Y<sub>3</sub>Ag<sub>2</sub>In in P4/mmm, (101) slab, 6.8 Å thick film
functional: HSE06
WF: 3.5 eV

YPd4Au3 in Pmma, Fe substituting for Pd (site 1 of 2), 1 in 16
functional: MACE-MPA-0 (machine-learned potential)
substitution energy E<sub>sub</sub>: 1.1 eV

KGeH<sub>3</sub> (potassium germyl) in Pm, point defect Sn<sub>Ge</sub>, substitution level 1/6
functional: r2SCAN+D3(BJ)
remark: doubtful: it includes the strain energy of another functional's geometry
substitution energy E<sub>sub</sub>: 0.4 eV

K<sub>2</sub>SrZn<sub>2</sub>S<sub>4</sub> in C2/m, (010) slab, 4.0 Å thick film
functional: r²SCAN
E<sub>vac</sub> − E<sub>CBM</sub>: 1.7 eV

Pt<sub>4</sub>Pd<sub>3</sub>Ni in C2/m, point defect Pd<sub>Pt</sub> (q = 0) (next to 1 Ni, 7 Pd and 4 Pt), 32-atom simulation cell
functional: r²SCAN
density of states N(E) averaged over approximately E<sub>F</sub> ± 0.4 eV: 1.198 states/eV per atom
spin polarization P close to the Fermi level: -21.47 %
net spin magnetisation per cell: 11.6 Bohr magnetons
highest spin moment of any atom: 1.188 Bohr magnetons

AgAlClBr<sub>3</sub> in P1
functional: HSE06
avg. NN distance r<sub>NN</sub>: 2.322 Å
average nearest-neighbor distance around Al (CN = 4): 2.272 Å

Ti2NbVPt12 in #139
functional: PBEsol
cell volume per atom: 15 Å³/atom

SnGe in P-4m2, point defect As<sub>Ge</sub> (next to 2 Ge and 2 Sn), substitution level 1/16
functional: r²SCAN
lattice parameter a: 4.352 Å
cell length c: 12.28 Å
average distance from the impurity site to the 4 nearest atoms: 2.649 Å
relative change in volume per atom: 0.698 %

Ca<sub>4</sub>CoNiO<sub>6</sub> in C2/m
functional: BEEF-vdW
net magnetization: 0.1 μB per atom

Ni<sub>3</sub>Zn<sub>2</sub>O<sub>8</sub> in C2/m
functional: mBJ
computed widest DOS gap near the Fermi level E<sub>F</sub>: 1.687 eV
computed energy gap between occupied and unoccupied states: 1.687 eV

CsTl2NbTe4 in I-42m, (001) surface, 18.0 Å film
functional: PBEsol
E<sub>vac</sub> − E<sub>CBM</sub>: 3.7 eV

Sr<sub>2</sub>IrGaO<sub>6</sub> in C2/m
functional: PBEsol
formation energy from the elements: -2.0 eV per atom

BaSi<sub>2</sub> (barium disilicide) in R-3m
functional: PBEsol
density of states N(E) averaged over approximately E<sub>F</sub> ± 0.4 eV: 0.370 states/eV per atom

Ta in Im-3m, Y substituting for Ta, 1 in 32
functional: r²SCAN
density of states N(E) averaged over approximately E<sub>F</sub> ± 0.4 eV: 1.260 states/eV per atom

fergusonite LuNbO4 in C2/c, (010) surface, 16.2 Å film
functional: PBEsol
surface energy γ: 1.3 J m-2

Pb<sub>4</sub>S<sub>3</sub>Se in P2<sub>1</sub>/m
functional: PBEsol
cell volume per atom: 26 Å³/atom